Compound, Space group, System, Theory, Remark, Result
Ga4P2AsSb, Pmm2, +2% biaxial strain in the (100) plane, GFN1-xTB (tight binding), -, E_strained − E_unstrained 7.550 meV per atom; mean in-plane normal stress in the tension-positive convention 2.434 GPa
Ti3V3C2N4, C2/m, +1.2% biaxial strain in the (001) plane, PET-OMat-S (machine-learned potential), -, E_strained − E_unstrained 4.315 meV per atom; mean in-plane normal stress in the tension-positive convention 6.016 GPa
Mn3Pt, P63/mmc, uniaxial [1-100] strain of +1.5%, DFT (r2SCAN), doubtful: it includes the strain energy of another functional's geometry, E_strained − E_unstrained -2.471 meV per atom
GeSi3, P2/m, -1.6% (100) biaxial strain, DFT (r2SCAN), -, E_strained − E_unstrained 7.624 meV per atom; mean in-plane normal stress in the tension-positive convention -3.753 GPa